First-principles data

We ran LAK on r²SCAN geometries on an O atom (bonded to 1 Ga and 2 Zn; 3.52 Å from the defect) at interstitial H (charge +1; as a hydroxyl; nearest metals Zn at 2.5 Å, In at 2.7 Å, Ga at 3.2 Å, Ga at 3.4 Å and Zn at 3.5 Å) in amorphous InGaZnO4 with a low mass density of 5.24 g cm⁻³ (remark: such values missed their lab check; a learned potential made the glass) and found that its C_Q(¹⁷O) is 4.98 MHz.